| formula | space group | system | method | remark | result |
|---|---|---|---|---|---|
| monoclinic YLuO₃ | Cm, monoclinic | N replacing O (N_O) (site 7 of 9), substituted fraction x = 1/18 | r²SCAN+D3(BJ)-ATM | - | substitutional energy 5.79 eV |
| hexagonal Hf₄GeC₂Bi | P6̄m2, hexagonal | - | PBEsol | - | electronic DOS in a window of about ±0.2 eV centered on the Fermi energy 0.415 states/eV per atom; VRH shear modulus G 82.99 GPa; Young's modulus (Voigt–Reuss–Hill average) 209.4 GPa; single-crystal elastic constant C11 247.0 GPa; single-crystal elastic constant C12 84.60 GPa; single-crystal elastic constant C13 103.0 GPa |
| tetragonal BaPdAlSi₂ | I4̄m2, tetragonal | Rb replacing Ba (Rb_Ba), substituted fraction x = 1/5 | PBEsol | - | substitutional energy 2.22 eV |
| hexagonal Sc₄P₃Te | P6₃/mmc, hexagonal | N replacing P (N_P) (site 1 of 2), substituted fraction x = 1/18 | HSE06 | - | electronic DOS in a window of about ±0.4 eV centered on the Fermi energy 0.209 states/eV per atom |
| tetragonal AgCuAsO₄ | I4̄, tetragonal | - | HISS | doubtful: it relaxed to a cell whose proportions differ from the given one's by over 8% | calculated largest spacing between adjacent energy levels near the Fermi level 3.847 eV; calculated E_LUMO − E_HOMO 3.847 eV; maximum site-projected spin moment 0.824 μ_B |
| orthorhombic Hf₃TiV₂Si₄Ge₂ | Pmm2, orthorhombic | - | r2SCAN | - | E_form -0.34 eV/atom |
| FeAl6Si2 | P-62m | - | MACE-MPA-0 (machine-learned potential) | - | VRH shear modulus G 26.62 GPa; Young's modulus (Voigt–Reuss–Hill average) 72.70 GPa; single-crystal elastic constant C11 125.2 GPa; single-crystal elastic constant C12 77.44 GPa; single-crystal elastic constant C13 76.58 GPa; single-crystal elastic constant C33 103.0 GPa |
| triclinic Pb₇S₄Se₃ | P1, triclinic | neutral Se-on-Pb antisite (Se_Pb) (site 3 of 7), 28-atom simulation cell | HSE06 | - | calculated E_LUMO − E_HOMO 0.000 eV; maximum site-projected spin moment 0.000 μ_B |
| tetragonal ordered Ga₀.₄Al₀.₆P | I4̄m2, tetragonal | neutral O interstitial (Oᵢ), relative to the pure elements, supercell of 50 atoms | r2SCAN | doubtful: the cell isn't fully relaxed | defect formation energy -1.95 eV |
| cubic Sc₂Rh₆B | Fm3̄m, cubic | - | MS1 | - | electronic DOS in a window of about ±0.2 eV centered on the Fermi energy 0.534 states/eV per atom |
| CaAu2GeS2Se2 | C2 | - | LDA | - | calculated largest spacing between adjacent energy levels near the Fermi level 1.062 eV; calculated E_LUMO − E_HOMO 1.062 eV |
| LuScMn4C4 | F222 | - | HSE12s | - | electronic DOS in a window of about ±0.4 eV centered on the Fermi energy 0.199 states/eV per atom |